DFT results

- SnO2 in the amorphous state, one H2O molecule, most stable site in a single supercell, center 1.99 Å from the nearest unperturbed host atom, shortest guest–host distance d(H–O) = 1.45 Å: rev-vdW-DF2 on r2SCAN+rVV10 geometries (remark: not checked against measurements; a learned potential made the glass; for the intact gas, which may also react with the glass) solution energy (from the free gas, negative if bound) 0.19 eV